DFT results

SiH2I2 adsorbed on F-precovered (16.3 nm⁻²) Si-terminated NbSi2(10-12), slab area 1.53 × 10⁻¹⁴ cm² per cell
functional: rev-vdW-DF2
remark: the surface itself rearranges; it may split as it lands; the layer has a lower arrangement that the search missed; may include a further rebuilding of the surface
I-Si bond length within the adsorbate: 2.46 Å
longest Si-H bond length within the adsorbate: 1.49 Å